Within PET-MAD-S 1.6 (machine-learned potential), SnSi5 (P3m1) is found to have a formation enthalpy of 0.1 eV atom⁻¹. pyrochlore calcium pyrotantalate was studied in MS1, where its formation enthalpy equals -3.1 eV atom⁻¹. Within DFT-PBEsol, Y2ScInN4 (Pmmm) is found to have a formation enthalpy of -1.4 eV atom⁻¹. RbKMg2Sb2 (P4mm) was studied in DFT (r2SCAN), where its formation enthalpy equals -0.7 eV atom⁻¹. Within DFT-PBEsol, CeAg2In Heusler compound is found to have a formation enthalpy of -0.3 eV atom⁻¹. SrZrN2 (R-3m) was studied in DFT (LDA), where its formation enthalpy equals -1.7 eV atom⁻¹. Within MACE-MPA-0 (machine-learned potential), Sn4Se5 (I4/m) is found to have a formation enthalpy of -0.4 eV atom⁻¹. Within DFT (LDA), In4NP2As (P3m1) is found to have a formation enthalpy of -0.1 eV atom⁻¹.